Simulation summary

Task: estimate the PBEsol result for LiZn2GaS4 in I-42m.
Answer: Debye temperature (elastic) 346.6 K

Q: What does AM05 give for Li5AgSb2O8 in P-4?
A: The conduction-band effective mass is 0.44 m₀.

Q: What does rMS-RPBEl give for CaSiO2S in P4mm?
A: The cell volume per atom is 13.8 A^3/atom.

Task: estimate the r²SCAN result for TiGeO₄ in I4̄m2, #119.
Answer: cell volume per atom 11.0 A^3/atom

Q: What does LDA give for Ga₄PAsSb₂ in Pmm2, #25?
A: The minimum optical phonon frequency ω_min at the Γ point (imaginary modes negative) is 44.17 cm^-1.

Q: What does HSE06 give for HfGaAl₂ in I4/mmm, #139?
A: The minimum optical phonon frequency ω_min at the Γ point (imaginary modes negative) is 80.28 cm^-1.

Q: What does LDA give for HfRuAl₂ in F4̄3m, #216 (remark: without LO-TO splitting)?
A: The highest-frequency Γ mode without LO–TO splitting is 342 cm^-1.

Task: estimate the r²SCAN result for Y₂InCu₃O₆ in C2/m, #12 (at p = 8 GPa).
Answer: cell volume per atom 14.0 A^3/atom